## As2 Pd5 Sn1 (space group Immm, #71)
r²SCAN results
D(E) averaged from about 0.4 eV below to about 0.4 eV above EF: 0.473 states/eV per atom

## Ir4 La1 Zn8 (space group C2/m, #12), Hg at the Zn position (Hg_Zn) (next to 4 Ir and 6 Zn), 1 in 16
vdW-DF-C09 results
D(E) averaged from about 0.4 eV below to about 0.4 eV above EF: 0.412 states/eV per atom

## Fe3 Ir1 (space group R-3m, #166), neutral Ir vacancy defect (v_Ir), 32-atom cell
OFR2 results
D(E) averaged from about 0.4 eV below to about 0.4 eV above EF: 0.762 states/eV per atom
spin polarisation near the Fermi level: -11.63 %
total magnetization of the cell: 70.86 μB
highest spin moment of any atom: 2.873 μB

## Ca2Pd4Ga3Sn (space group P-4m2)
GAM results
D(E) averaged from about 0.4 eV below to about 0.4 eV above EF: 0.488 states/eV per atom

## Zr3Au2In (space group P4/mmm)
GGA-PBEsol results
D(E) averaged from about 0.4 eV below to about 0.4 eV above EF: 0.882 states/eV per atom

## Al3 Cu1 La3 Si2 (space group P-62m, #189)
r²SCAN results
D(E) averaged from about 0.4 eV below to about 0.4 eV above EF: 0.441 states/eV per atom

## In2 Mg6 Rh1 (space group P31m, #157)
HISS results
remark: doubtful
D(E) averaged from about 0.4 eV below to about 0.4 eV above EF: 0.310 states/eV per atom

## MgSc2Pd4Sn (space group R-3m)
HSE results
D(E) averaged from about 0.4 eV below to about 0.4 eV above EF: 0.326 states/eV per atom

## Au2 Ba1 La1 Zn2 (space group P-3m1, #164)
AM05 results
D(E) averaged from about 0.4 eV below to about 0.4 eV above EF: 0.688 states/eV per atom

## Te2 V3 (space group I4/mmm, #139), Se at the Te position (Se_Te), 1 in 10
OFR2 results
D(E) averaged from about 0.4 eV below to about 0.4 eV above EF: 0.717 states/eV per atom

## Au5 Pd1 W1 Zn1 (space group Fmm2, #42)
TM results
D(E) averaged from about 0.4 eV below to about 0.4 eV above EF: 0.607 states/eV per atom

## MAX-phase Ti2GaC, Br at the C position (Br_C), 1 in 8
GGA-PBEsol results
D(E) averaged from about 0.4 eV below to about 0.4 eV above EF: 0.442 states/eV per atom

## Ti2AlC MAX phase (space group P63/mmc), V substituting for Al, 1 in 8
GGA-PBEsol results
D(E) averaged from about 0.4 eV below to about 0.4 eV above EF: 0.536 states/eV per atom
spin polarisation near the Fermi level: 6.30 %
total magnetization of the cell: 2.437 μB
highest spin moment of any atom: 1.563 μB

## Hf3Rh2CuGaAl2 (space group Cm), Zn substituting for Al, 1 in 6
r2SCAN+SOC results
remark: doubtful: the average over energy may be far from the value at the Fermi level itself, and can even change the other way
D(E) averaged from about 0.4 eV below to about 0.4 eV above EF: 0.343 states/eV per atom

## Mo1 Ta3 (space group P-1, #2), neutral Ta on the Mo site (Ta_Mo), 32-atom cell
r2SCAN+SOC results
D(E) averaged from about 0.4 eV below to about 0.4 eV above EF: 1.042 states/eV per atom

## Sn3Ge4Si5 (space group Pm), As substituting for Ge (next to 2 Ge and 2 Si), 1 in 8
DFT-LDA results
D(E) averaged from about 0.4 eV below to about 0.4 eV above EF: 0.141 states/eV per atom